Simulation summary

## ScInGa2N4 [Cm], on the lattice of ScInAl2N4
DFT-r2SCAN results
calculated band gap: 1.99 eV

## As2 B3 Sb1 [I-4m2], -1% isotropic strain within the (001) plane
DD-RSH-CAM results
calculated band gap: 1.31 eV

## As2 Ba1 Li2 Sr1 [P-3m1]
rSCAN results
calculated band gap: 1.24 eV

## Al1 Ga2 In1 O6 [R-3], +0.75% isotropic strain within the (0001) plane
DFT-HSE06 results
calculated band gap: 4.26 eV

## Hf1 Pt1 Se6 Sn1 [R3], -2.4% isotropic strain within the (0001) plane
HSE06+D3(BJ) results
calculated band gap: 1.30 eV

## Ba7 Ca1 Cd2 [P1]
r2SCAN+D3(BJ) results
calculated band gap: 0.00 eV

## As1 Bi3 In4 [P-43m]
HISS results
calculated band gap: 0.00 eV

## Al1 Au1 S2 [C2/c], (001) in-plane biaxial strain of +1.5%, no out-of-plane cell relaxation
evGW0@PBEsol results
calculated band gap: 1.43 eV